Pt substituting for Mg in alpha-magnesium nitride (1 in 24) was studied in DFT-HSE06, where its calculated largest energy gap near the Fermi level equals 1.579 eV and its calculated gap between the highest occupied and lowest unoccupied levels equals 1.579 eV. Experimentally, undoped Mg3N2 (anti-bixbyite, Ia-3) has a band gap of 2.8 eV.
A neutral missing Te atom in K5AuO2Te (P4/mmm) (36-atom cell) was studied in mTASK, where its calculated largest energy gap near the Fermi level equals 2.167 eV and its calculated gap between the highest occupied and lowest unoccupied levels equals 1.249 eV.
Na substituting for Li in Li2NbVSe4 (P-6m2) (1 in 8) was studied in evGW0@r2SCAN, where its calculated largest energy gap near the Fermi level equals 0.772 eV and its calculated gap between the highest occupied and lowest unoccupied levels equals 0.772 eV.
Cr substituting for Ta in Ta2O5 (tantalum pentoxide) (Cmmm) (1 in 8) was studied in CAM-B3LYP, where its calculated largest energy gap near the Fermi level equals 5.673 eV, its calculated gap between the highest occupied and lowest unoccupied levels equals 5.673 eV, its net spin magnetization integrated over the cell equals 1 Bohr magnetons and its largest local spin magnetic moment μ_spin equals 0.981 Bohr magnetons. Experiment gives undoped Ta2O5 (phase not stated) a band gap of 3.85 eV (crystalline).
Ga substituting for Zn (site 3 of 3) in Be2Cd2Zn3S7 (Cm) (1 in 6) was studied in DFT-r2SCAN, where its calculated largest energy gap near the Fermi level equals 2.098 eV and its calculated gap between the highest occupied and lowest unoccupied levels equals 0.000 eV.
MgV2P2O10 (C2/m) was studied in DFT-PBEsol, where its calculated largest energy gap near the Fermi level equals 1.964 eV and its calculated gap between the highest occupied and lowest unoccupied levels equals 0.616 eV.
Within evGW@r2SCAN, RbScCr2O8 (C2/m) is found to have a calculated largest energy gap near the Fermi level of 5.943 eV and a calculated gap between the highest occupied and lowest unoccupied levels of 5.943 eV.
A neutral missing B atom (next to 1 As and 3 P) in B4P3As (Amm2) (32-atom cell) was studied in DFT-HSE06 (remark: doubtful: the moment doesn't fit the electron count, so bands are partly filled on this k-mesh), where its calculated largest energy gap near the Fermi level equals 0.221 eV, its calculated gap between the highest occupied and lowest unoccupied levels equals 0.000 eV, its net spin magnetization integrated over the cell equals 1.247 Bohr magnetons and its largest local spin magnetic moment μ_spin equals 0.193 Bohr magnetons.
Within DFT-HSE06, Sn2Ge3Si7 (Cm) is found to have a calculated largest energy gap near the Fermi level of 0.772 eV and a calculated gap between the highest occupied and lowest unoccupied levels of 0.772 eV.
Within DFT-HSE06, a neutral B-on-As antisite (site 7 of 8) in Ga6AlBAs8 (Pm) (32-atom cell) is found to have a calculated largest energy gap near the Fermi level of 0.661 eV and a calculated gap between the highest occupied and lowest unoccupied levels of 0.000 eV.
Within DFT-HSE06, Al5NAs4 (Cm) is found to have a calculated largest energy gap near the Fermi level of 1.313 eV and a calculated gap between the highest occupied and lowest unoccupied levels of 1.313 eV.
BN (boron nitride) (F-43m) was studied in PBEsol+D3, where its calculated largest energy gap near the Fermi level equals 4.304 eV and its calculated gap between the highest occupied and lowest unoccupied levels equals 4.304 eV. In experiments on it, the band gap is 6.4 eV (zincblende, 300 K, indirect).